DFT results

intermetallic Al3Ta (I4/mmm, #139), Al-site vacancy, TiAl3 prototype (D022), site multiplicity 2, site point group 4/mmm; r2SCAN + dilute-defect thermodynamics with r2SCAN vibrations (remark: this method missed its lab check on diffusion in compounds); log₁₀ of the thermal-equilibrium defect concentration per lattice site at 400 °C at exact stoichiometry -12.7; log10 of the equilibrium defect concentration per lattice site at 400 °C with 0.2 at.% excess Al -15.2; log10 of the equilibrium defect concentration per lattice site at 400 °C with 0.2 at.% excess Ta -10.8
hydroxyl-covered alpha-Al2O3(0001) with 15.3 OH groups per square nanometer in bridging positions, etch step *Al + *OH + HF(g) + NH3(g) → *Al-F + H2O(g) + NH3(g) (HF turning OH into H2O, with NH3 as the proton's relay), surface area of 1.37 nm² per cell; r2SCAN+rVV10 (remark: a surface atom is also pulled from its site); d_Al-F (new bond, product) 1.67 Å